1. Zr5NbC6 (space group C2/m), neutral C vacancy (site 2 of 2), 36-atom cell: rev-vdW-DF2 DOS near E$_F$ (about ±0.4 eV) 0.227 states/eV per atom
2. cubic potassium copper fluoride: PBEsol DOS near E$_F$ (about ±0.4 eV) 0.332 states/eV per atom